First-principles data

compound & symmetry & functional & remark & result \\
\hline
hexagonal NaAs$_{4}$O$_{6}$Cl & P6/mmm & vdW-DF3-opt2 & - & net magnetization 0.00 μB per atom \\
HF/trifluoroacetic acid at 120 °C and 20000 Pa & - & B3LYP-D3(BJ) saddle energies with OrbMol vibrations in Eyring rates & the pressure is the additive's, beside 1,000 Pa of HF & fractional contribution of the additive to the nitride etch rate 1; log10 of the nitride etch rate in nm/min 0.60; log₁₀(selectivity for nitride) 8.89 \\
rhombohedral Ga$_{2}$Ti$_{2}$C & R$\bar{3}$m & r2SCAN & - & ρ$_{calc}$ 5.54 g/cc; atomisation energy per atom 5.17 eV per atom; N(E$_{F}$) 0.428 per eV per atom \\
tetragonal Ba$_{3}$GeO$_{5}$ & P4/ncc & r2SCAN & - & theoretical band gap 3.78 eV \\